Relaxed structures from a DFT study of the aqueous cleavage of the Y-O bond of YCl2(H2O)-OY(OH)2(H2O) (a cluster model of Y2O3) by F⁻; 3 further explicit waters

They can include metastable forms and fragments. Learned potentials proposed many of the starting structures.

An intermediate (2 Cl, 1 F, 12 H, 8 O and 2 Y atoms, charge -1, singlet), relaxed in B3LYP-D4 in a continuum of water:
25
pbc="F F F"
O 3.304 0.049 1.42
Y 1.342 0.045 0.495
O 0.414 -1.755 1.431
O 0.175 1.467 1.742
O -0.216 0.136 -1.181
Y -2.446 -0.076 -1.007
O -2.236 1.269 0.964
Cl -2.971 2.202 -2.294
Cl -4.989 -0.585 -0.266
F -2.555 -1.3 -2.731
O 2.407 -1.403 -1.204
O -1.922 -1.835 0.464
O 2.247 1.884 -0.882
H 4.223 0.159 1.148
H 0.843 -2.62 1.396
H 0.26 1.519 2.703
H -2.638 2.15 0.958
H -1.27 1.386 1.322
H 0.115 0.218 -2.087
H 1.812 -1.951 -1.739
H 3.117 -1.998 -0.915
H -0.968 -1.847 0.889
H -2.55 -2.059 1.166
H 1.607 2.466 -1.321
H 2.896 2.477 -0.471

An intermediate (2 Cl, 1 F, 12 H, 8 O and 2 Y atoms, charge -1, singlet), relaxed in B3LYP-D4 in a continuum of water:
25
pbc="F F F"
O 0.766 -1.474 1.664
Y 1.785 0.175 0.227
O 3.439 1.052 1.316
O 2.986 -1.15 -1.004
O -0.109 -1.058 -1.126
Y -2.433 -0.408 -0.405
O -1.477 1.693 -0.883
Cl -2.886 -0.482 -3.072
Cl -2.882 -3.021 -0.153
F -4.349 0.289 0.068
O 1.056 1.76 -1.153
O -1.579 -0.316 1.655
O 0.344 1.437 1.784
H -0.201 -1.181 1.731
H 4.369 0.83 1.174
H 0.053 -2.015 -1.056
H 3.942 -1.281 -0.96
H -0.448 1.744 -1.03
H 0.017 -0.85 -2.069
H -1.881 2.182 -1.615
H 1.299 1.7 -2.088
H -2.152 -0.445 2.424
H 0.753 -2.378 1.317
H -0.504 0.89 1.81
H 0.092 2.309 1.445

The products' complex (2 Cl, 1 F, 12 H, 8 O and 2 Y atoms, charge -1, singlet), relaxed in B3LYP-D4 in a continuum of water:
25
pbc="F F F"
O 1.406 -0.554 2.039
Y 2.125 0.035 0.037
O 4.261 0.155 0.01
O 1.455 -1.88 -0.843
O 1.068 0.877 -1.948
Y -2.457 0.022 -0.074
O -1.065 1.695 -0.744
Cl -4.005 1.867 1.091
Cl -3.708 0.013 -2.433
F -3.681 -1.55 0.695
O 1.038 2.068 0.714
O -1.132 -0.287 1.845
O -1.071 -1.594 -1.104
H 1.602 -1.452 2.342
H 4.89 -0.06 0.711
H 0.901 0.203 -2.624
H 1.666 -2.708 -0.389
H 0.133 2.044 0.247
H 0.155 1.207 -1.635
H 0.857 2.127 1.664
H -1.464 2.507 -1.085
H -1.537 -0.79 2.566
H -0.11 -0.412 1.939
H -0.054 -1.736 -0.991
H -1.272 -1.796 -2.03

A reactant or product on its own (2 Cl, 6 H, 5 O and 2 Y atoms, singlet), relaxed in B3LYP-D4 in a continuum of water:
15
pbc="F F F"
O 0.057 2.835 -2.175
Y -0.421 1.138 -0.97
O -1.649 -0.725 -1.764
O -0.843 1.442 1.292
O 1.299 0.063 -0.573
Y 1.504 -1.477 0.779
O 0.438 -0.478 2.381
Cl 4.089 -1.654 1.248
Cl -0.28 -3.178 -0.261
H 0.919 3.124 -2.501
H -1.806 -0.87 -2.711
H -0.398 0.68 1.828
H -1.741 1.562 1.636
H -1.294 -1.573 -1.407
H 0.126 -0.889 3.199
